When SiBr4 adsorbed on Si-terminated NbSi2(10-12) is calculated with optB88-vdW//rev-vdW-DF2 (remark: the same calculation in rev-vdW-DF2 missed its lab check on binding energies), the free energy of adsorption with harmonic vibrational contributions at 200 °C and 10 Pa is 0.65 eV, the free energy of adsorption with harmonic vibrational contributions at 300 °C and 10 Pa is 0.90 eV and the free energy of adsorption with harmonic vibrational contributions at 400 °C and 10 Pa is 1.15 eV.
When cyclo-C(CH2CH3)CH2CH2CH2CH adsorbed on Mo(110) is calculated with r2SCAN+rVV10//rev-vdW-DF2 (remark: the same calculation in rev-vdW-DF2 missed its lab check on binding energies), the free energy of adsorption with harmonic vibrational contributions at 200 °C and 10 Pa is -0.64 eV, the free energy of adsorption with harmonic vibrational contributions at 300 °C and 10 Pa is -0.35 eV and the free energy of adsorption with harmonic vibrational contributions at 400 °C and 10 Pa is -0.05 eV.
We ran optB88-vdW//rev-vdW-DF2 on SiCl3F* on the Si-terminated hexagonal MoSi2(10-11) surface (remark: the same calculation in rev-vdW-DF2 missed its lab check on binding energies) and found that its free energy of adsorption with harmonic vibrational contributions at 200 °C and 10 Pa is 0.69 eV, its free energy of adsorption with harmonic vibrational contributions at 300 °C and 10 Pa is 0.93 eV and its free energy of adsorption with harmonic vibrational contributions at 400 °C and 10 Pa is 1.16 eV.
We ran optB88-vdW//rev-vdW-DF2 on CpH on the Co/Si-terminated CoSi(100) surface (remark: the same calculation in rev-vdW-DF2 missed its lab check on binding energies) and found that its free energy of adsorption with harmonic vibrational contributions at 200 °C and 10 Pa is -0.05 eV, its free energy of adsorption with harmonic vibrational contributions at 300 °C and 10 Pa is 0.23 eV and its free energy of adsorption with harmonic vibrational contributions at 400 °C and 10 Pa is 0.52 eV.
We ran rev-vdW-DF2 on cyclo[CH2CH2CH2CH2CH2CH2] adsorbed on Al-terminated γ-TiAl(110) (remark: this method missed its lab check on binding energies) and found that its free energy of adsorption with harmonic vibrational contributions at 200 °C and 10 Pa is 0.70 eV, its free energy of adsorption with harmonic vibrational contributions at 300 °C and 10 Pa is 0.91 eV and its free energy of adsorption with harmonic vibrational contributions at 400 °C and 10 Pa is 1.12 eV.
When N(CH3)3 adsorbed on Co(0001) is calculated with r2SCAN+rVV10//rev-vdW-DF2 (remark: the same calculation in rev-vdW-DF2 missed its lab check on binding energies), the free energy of adsorption with harmonic vibrational contributions at 200 °C and 10 Pa is 0.07 eV, the free energy of adsorption with harmonic vibrational contributions at 300 °C and 10 Pa is 0.32 eV and the free energy of adsorption with harmonic vibrational contributions at 400 °C and 10 Pa is 0.57 eV.
We ran rev-vdW-DF2 on AlHF2 adsorbed on the Al/Rh-terminated RhAl(110) surface (remark: this method missed its lab check on binding energies) and found that its free energy of adsorption with harmonic vibrational contributions at 200 °C and 10 Pa is -1.34 eV, its free energy of adsorption with harmonic vibrational contributions at 300 °C and 10 Pa is -1.09 eV and its free energy of adsorption with harmonic vibrational contributions at 400 °C and 10 Pa is -0.84 eV.
When adsorbed SiClF3 on Si-terminated Mo3Si(110) is calculated with r2SCAN+rVV10//rev-vdW-DF2 (remark: the same calculation in rev-vdW-DF2 missed its lab check on binding energies), the free energy of adsorption with harmonic vibrational contributions at 200 °C and 10 Pa is 0.83 eV, the free energy of adsorption with harmonic vibrational contributions at 300 °C and 10 Pa is 1.05 eV and the free energy of adsorption with harmonic vibrational contributions at 400 °C and 10 Pa is 1.28 eV.
When Al(N(CH3)2)2(CH3) adsorbed on Al-terminated Al3Ta(110) is calculated with r2SCAN+rVV10//rev-vdW-DF2 (remark: the same calculation in rev-vdW-DF2 missed its lab check on binding energies), the free energy of adsorption with harmonic vibrational contributions at 200 °C and 10 Pa is -1.44 eV, the free energy of adsorption with harmonic vibrational contributions at 300 °C and 10 Pa is -1.10 eV and the free energy of adsorption with harmonic vibrational contributions at 400 °C and 10 Pa is -0.77 eV.
We ran rev-vdW-DF2 on NHNH(ads) on Pt(111) (remark: this method missed its lab check on binding energies) and found that its free energy of adsorption with harmonic vibrational contributions at 200 °C and 10 Pa is -0.29 eV, its free energy of adsorption with harmonic vibrational contributions at 300 °C and 10 Pa is -0.03 eV and its free energy of adsorption with harmonic vibrational contributions at 400 °C and 10 Pa is 0.23 eV.
We ran rev-vdW-DF2 on CoAl(110) slab with Al/Co termination carrying adsorbed Al(CH3CH(CH2)CH3)F2 (remark: this method missed its lab check on binding energies) and found that its free energy of adsorption with harmonic vibrational contributions at 200 °C and 10 Pa is -0.51 eV, its free energy of adsorption with harmonic vibrational contributions at 300 °C and 10 Pa is -0.22 eV and its free energy of adsorption with harmonic vibrational contributions at 400 °C and 10 Pa is 0.07 eV.
When AlClI2 adsorbed on Al-terminated Al3Ti(110) is calculated with rev-vdW-DF2 (remark: this method missed its lab check on binding energies; some starts fell apart, so it may be short-lived), the free energy of adsorption with harmonic vibrational contributions at 200 °C and 10 Pa is -0.96 eV, the free energy of adsorption with harmonic vibrational contributions at 300 °C and 10 Pa is -0.69 eV and the free energy of adsorption with harmonic vibrational contributions at 400 °C and 10 Pa is -0.42 eV.
When SiF3CH3 adsorbed on Si-terminated TaSi2(10-12) is calculated with rev-vdW-DF2 (remark: this method missed its lab check on binding energies), the free energy of adsorption with harmonic vibrational contributions at 200 °C and 10 Pa is 0.81 eV, the free energy of adsorption with harmonic vibrational contributions at 300 °C and 10 Pa is 1.03 eV and the free energy of adsorption with harmonic vibrational contributions at 400 °C and 10 Pa is 1.25 eV.
We ran rev-vdW-DF2 on CH2CHOH(ads) on Ru(0001) (remark: this method missed its lab check on binding energies) and found that its free energy of adsorption with harmonic vibrational contributions at 200 °C and 10 Pa is -0.22 eV, its free energy of adsorption with harmonic vibrational contributions at 300 °C and 10 Pa is 0.05 eV and its free energy of adsorption with harmonic vibrational contributions at 400 °C and 10 Pa is 0.33 eV.
We ran r2SCAN+rVV10//rev-vdW-DF2 on cyclo[CH(CH3)CH2CH2CH2CH2] adsorbed on Sc/Si-terminated ScSi(010) (axes c < a < b) (remark: the same calculation in rev-vdW-DF2 missed its lab check on binding energies) and found that its free energy of adsorption with harmonic vibrational contributions at 200 °C and 10 Pa is 0.58 eV, its free energy of adsorption with harmonic vibrational contributions at 300 °C and 10 Pa is 0.84 eV and its free energy of adsorption with harmonic vibrational contributions at 400 °C and 10 Pa is 1.10 eV.
We ran rev-vdW-DF2 on PF3(ads) on Ir(111) (remark: this method missed its lab check on binding energies) and found that its free energy of adsorption with harmonic vibrational contributions at 200 °C and 10 Pa is -0.66 eV, its free energy of adsorption with harmonic vibrational contributions at 300 °C and 10 Pa is -0.41 eV and its free energy of adsorption with harmonic vibrational contributions at 400 °C and 10 Pa is -0.16 eV.